rev-vdW-DF2 run on CF₄ adsorbed on the bare (111) facet of Rh, molecular adsorption, coverage 1.01 nm⁻² (remark: the same calculation in r2SCAN+rVV10 missed its lab check) finished: energy of adsorption, negative when adsorption is favorable = -0.16 eV
r2SCAN+rVV10 run on Ti-substituted HfO₂ (monoclinic, P21/c) with a Ti cation fraction of 6.25%, epitaxially strained to the (111) plane of the polar phase at +1% biaxial strain, in its own lowest-energy orientation, single Hf₃₀Ti₂O₆₄ SQS (remark: the monoclinic phase is strongly distorted) finished: density = 9.603 g/cm3, effective polar optical phonon frequency = 242 cm-1